When Au on Si's site next to interstitial Mn in diamond cubic Si in Fd-3m (charge +1, spin 3/2, about C3v symmetry, nucleus: Au with 4 Si at 2.34 to 2.50 Å and 1 Mn at 2.57 Å, part of the defect, 2.57 Å from the atom with the most spin) is calculated with PBEsol on HSE06 geometries (remark: transition-metal guests' couplings missed their lab check; may be spin-contaminated; sensitive to the k-mesh; the orbital term is left out, and may be large), the isotropic part of the ¹⁹⁷Au hyperfine tensor is 21.2 MHz and the b(¹⁹⁷Au) (A∥ = A_iso + 2b) is 1.95 MHz.